When orthorhombic Y₃CSe₂ (No. 71) is calculated with DFT (r2SCAN), the ρλ along the worst axis is 31.2 ×10⁻¹⁶ Ω m².
When orthorhombic LaAu₂Zn (No. 63) is calculated with DFT (r2SCAN), the ρλ along the worst axis is 15.9 ×10⁻¹⁶ Ω m².
We ran DFT (r2SCAN) on orthorhombic SrLa₃Ru (No. 65) and found that its ρλ along the worst axis is 31.0 ×10⁻¹⁶ Ω m².
When Sc2Mn3Fe (Cmcm) is calculated with DFT (r2SCAN), the ρλ along the worst axis is 42.9 ×10⁻¹⁶ Ω m² and the spin polarization of the current is 38 %.
We ran r2SCAN+U on trigonal AgCdMnCl₆ (No. 163) and found that its ρλ along the worst axis is 113 ×10⁻¹⁶ Ω m² and its spin polarization of the current is 100 %.
When orthorhombic Cm₂Tl₃Pb₃ (No. 47) is calculated with DFT (r2SCAN), the ρλ along the worst axis is 18.3 ×10⁻¹⁶ Ω m².
We ran DFT (r2SCAN) on trigonal CaCo₂P₂ (No. 164) and found that its ρλ along the worst axis is 25.1 ×10⁻¹⁶ Ω m².
We ran DFT (r2SCAN) on orthorhombic Y₅Ni₂Al₃ (No. 63) and found that its ρλ along the worst axis is 37.8 ×10⁻¹⁶ Ω m².